Formula; Symmetry; Case; Theory; Remark; Result; measured
SiGe; I-4m2; -1.6% biaxial strain in the (001) plane; HSE06@PBE; -; computed band gap 0.89 eV; Si0.5Ge0.5 (alloy, amorphous): optical gap = 1.45 eV (film, hydrogenated a-Si,Ge:H, about 50 at.% Ge, glow discharge, Tauc plot)
Nb₂Mo₂Ge₃Si₅; Amm2, #38; -; MACE-MPA-0 (machine-learned potential); without LO-TO splitting; highest zone-center phonon frequency 354 cm⁻¹; -